Simulation summary

r2SCAN meta-GGA run on MnCuAu₂ (space group Pmmn) finished: absolute value of the nuclear quadrupole coupling constant of copper = 6.48 MHz, highest zero-field quadrupole resonance frequency of the Cu nuclei = 3.29 MHz
r2SCAN+rVV10 run on Y₄ScSb₅ (space group I4/m) finished: formation energy from the elements = -1.33 eV per atom
r2SCAN meta-GGA run on Sc₆FeTe₂ (space group P-62m) finished: bulk elastic modulus = 70 GPa
r2SCAN+rVV10 run on YbBr3 (space group R-3) finished: energy above the convex hull = 0.0 meV/atom, atomisation energy per atom = 3.54 eV per atom, theoretical density = 5.25 g cm⁻³, ΔEf with SOC = -1.888 eV per atom [experiment: density 5.1 g/cm³ (FeCl3 type), formation enthalpy -775 kJ/mol (298 K)]